At the r2SCAN+rVV10 level, Sr2PaO4 (space group Pbam, orthorhombic) shows a maximum on-site magnetic moment of 0.63 μ_B, a volume magnetization μ_0M of 0.00 T and an energy change from FM to the most stable non-FM ordering of -2 meV per magnetic atom.
According to r2SCAN+U, SrNi4O8 (space group P-1) has a maximum on-site magnetic moment of 0.95 μ_B, a volume magnetization μ_0M of 0.00 T and an energy change from FM to the most stable non-FM ordering of -1.1 meV per magnetic atom.